We ran PBEsol on a sheet of Zn3CoBr8 and found that its electron affinity (EA) is 5.77 eV.
We ran AM05 on Fe3NiB2 in Fmm2, no. 42 and found that its magnetic moment is 0.99 μB/atom.
We ran PBEsol on a sheet of AgGaSeTe (on the lattice of InGaSeTe) and found that its D(E) averaged from about 0.2 eV below to about 0.2 eV above E_F is 0.583 states/eV per atom.
When IrCuAl5 in Cm, no. 8 is calculated with LAK, the calculated bandgap is 0.00 eV.